Computed values

At the WC level, BaTeBr (Immm, orthorhombic) shows a calculated minimum direct band gap of 0.831 eV.